Simulation summary

We ran r2SCAN+rVV10 on a Cs2Nb(O2)F5(331) slab in No. 42 and found that its specific surface energy is 0.17 J/m^2.
When TaGaAl2 in No. 139 is calculated with DFT-PBEsol, the modulus of rigidity is 106 GPa and the elastic modulus is 254 GPa.